Computed values

formula  symmetry  system  theory  remark  result
Rb3Cu5Se5  Imm2  (101) surface  r2SCAN+rVV10  -  surface energy 0.31 J/m2
TlScS2  P63/mmc  -  r2SCAN+rVV10  -  volume 22.8 Å³/atom
Co3Mn2VGe3  Pnma  -  r2SCAN meta-GGA  the magnetic order is undecided  largest atomic moment 3.55 μB; magnetisation 1.02 T; size of the spin polarisation at Fermi level 31 %; lead of parallel spins over the best other order -1 meV per magnetic atom
ScGaS3  Cc  -  time-dependent r2SCAN  -  main peak of electron energy loss by TDDFT 18.5 eV
Na2CuAsS4  C2  -  r2SCAN meta-GGA  -  volume 22.0 Å³/atom
W3Ta2Si10  C2/m  (24-1) surface  r2SCAN meta-GGA  -  work function 4.42 eV
W2N  P63/mmc  -  Ziman's formula (on r2SCAN's electron-phonon coupling, with PBEsol's spin-orbit correction)  -  rise of the phonon-limited resistivity with temperature at 300 K in r2SCAN, with any correction for spin-orbit coupling 0.392 % per K
AlZnPSe  R3m  -  r2SCAN+rVV10  -  density 3.93 g/cm³; cohesive energy 3.68 eV/atom
NiSr3O4  Pnma  -  HSE06 hybrid DFT  -  calculated band gap 3.75 eV
Y2ZnAlSiAsO2  R3m  -  TASK  -  calculated band gap 1.12 eV
SbAsSe2S  P21/c  -  HSE06 hybrid DFT  -  calculated least direct gap 2.07 eV
CdBe3Te4  I-42m  carriers: holes  PBEsol, with HSE06's band energies  -  acoustic phonons' share of the holes' resistance, to the nearest 5% 5 %; holes' density-of-states mass on HSE06's bands 0.33 mₑ